First-principles data

Pd$_2$CoNiGe$_2$ [P$\bar{6}$m2]; PET-OMat-S (machine-learned potential); C$_{44}$ 49.95 GPa
Sr$_2$HfSnO$_6$ [I4/m], [110] axis strained uniaxially by -1%; PBE0@PBE; calculated VBM–CBM gap 6.38 eV
CuZr [Pm-3m]; MACE-MPA-0 (machine-learned potential); V/N 17.5 A^3/atom
Co$_2$Ag$_3$Ru [P2/m]; PET-OMat-S (machine-learned potential); V/N 15.1 A^3/atom
tetragonal BaO2 [I4/mmm], -1% biaxial strain in the (110) plane; DFT-PBE; a 3.828 Å; cell length c 6.854 Å; ρ 5.601 g cm⁻³; nearest-neighbor distance averaged over all atoms 1.891 Å; minimum first-shell coordination distance d$_{min}$ of Ba 2.679 Å; d$_{max}$ from Ba to its first coordination shell 2.830 Å [lab value: unstrained BaO2 (C11, tetragonal, I4/mmm): a = 3.816, c = 6.851 Å; unstrained BaO2 (tetragonal, I4/mmm): density = 5.43 g/cm³]
ordered Ga$_2$Sb$_{0.5}$P$_2$As$_{0.5}$ [R3m], keeping the Ga$_4$AlP$_4$As lattice; DFT (LDA); DOS within ~0.2 eV of E$_F$ 0.307 states/eV per atom
Li$_6$CSe [R$\bar{3}$m]; AM05; heat of formation -0.17 eV per atom
CdSiPCl [P3m1]; DFT (LDA) (remark: doubtful); DOS within ~0.2 eV of E$_F$ 0.196 states/eV per atom
Hf4Ni3As8 [P-4m2]; DFT-PBE; a 3.820 Å; cell length c 17.43 Å
ordered In$_{0.75}$Al$_{0.25}$As [Pmm2]; DFT-PBEsol; V/N 26.7 A^3/atom
ordered AlIn$_{0.5}$Ga$_{0.5}$O$_3$ [P$\bar{3}$m1], [0001] axis strained uniaxially by +1.5%; PBE0@PBE; calculated smallest valence-to-conduction band gap at the same k-point 5.382 eV
ordered Ta$_{0.5}$Nb$_{0.5}$C [R$\bar{3}$m]; AM05; DOS within ~0.2 eV of E$_F$ 0.334 states/eV per atom; average band velocity magnitude at E$_F$ 7.587 10⁵ m/s